DFT results

[transition-state theory on rev-vdW-DF2//r2SCAN+rVV10 (no better than guessing on published processes)] clean Ru(10-10) vs. amorphous HfO2 with 6.7 OH/nm², initial uptake of tetrakis(dimethylamido)hafnium with no inhibitor, precursor at 10 Pa (remark: this method missed its lab check on sticking probabilities; first steps on ideal surfaces, not a film's selectivity; one patch of a glass that a learned potential made; this approach missed its lab check on selectivity; uptake on Ru(10-10) may be too high): log10 of the uptake rate ratio of Ru(10-10) to HfO2 at 150 °C = 0.0, log10 of the uptake rate ratio of Ru(10-10) to HfO2 at 250 °C = 0.0, log10 of the uptake rate ratio of Ru(10-10) to HfO2 at 350 °C = 0.2